DFT results

crystal, system, functional, remark, result
alpha-quartz silicon(IV) oxide, "interstitial gold atom, global-minimum configuration found for each charge state", r²SCAN, a doubtful state; not checked against measurements, "lowest principal value of the defect elastic dipole, q = -1, Fermi energy at the valence-band maximum (expansion positive) 1.8 eV; middle principal elastic dipole moment at charge -1, Fermi level at VBM (sign convention: positive expands the crystal) 13.5 eV; largest principal value of the elastic dipole tensor in charge state -1 with the Fermi level at the VBM (positive for lattice expansion) 15.8 eV"
amorphous InGaZnO4 cooled from the melt at 3 K/ps, "O atom (neighbours Ga at 1.93 Å (which has 4 O), Ga at 1.98 Å (5 O), Zn at 2.06 Å (4 O), In at 2.33 Å (6 O); 2.44 Å from the defect) at an O vacancy (charge 0; the missing O was bonded to 1 In, 1 Ga and 2 Zn; nearest metals Zn at 1.4 Å, Zn at 1.7 Å, In at 2.3 Å, Ga at 2.7 Å and Ga at 3.1 Å)", LAK on r2SCAN geometries, such values missed their lab check; a learned potential made the glass; includes a lasting rearrangement of the glass, ¹⁷O quadrupole coupling constant (C_Q) -3.33 MHz; EFG tensor asymmetry 0.58